La2Zn2AsSbO2 (space group P4mm), +2.4% biaxial strain in the (001) plane, other dimensions held
functional: GAM
wavenumber of the lowest-lying optical phonon at the Brillouin zone centre (negative if imaginary): 27.53 cm-1